Cu2LiCsSe3 [P42/mmc]; r2SCAN meta-GGA; density: 5.09 g/cc; energy above the lowest-energy combination of other phases: 56 meV/atom; cohesive energy per atom: 3.25 eV per atom; density of states at the Fermi level: 0.66 per eV per atom
Ga2Al4O9 [P-3c1]; r2SCAN meta-GGA; density: 4.88 g/cc; energy above the lowest-energy combination of other phases: 14 meV/atom; cohesive energy per atom: 5.93 eV per atom